Computed values

Within r2SCAN, Sc$_5$MgAl$_4$ (P4/mmm, No. 123) is found to have a modulus of elasticity in shear of 44 GPa and an E of 110 GPa. Within r2SCAN, a neutral O vacancy in Ca2LaRuO6 (Pc) is found to have a vacancy-induced change in total magnetic moment of 1.99 μB.